Simulation summary

According to PBEsol, ZrTa$_5$C$_6$ [No. 164] has an electronic DOS in a window of about ±0.4 eV centered on the Fermi energy of 0.301 states/eV per atom.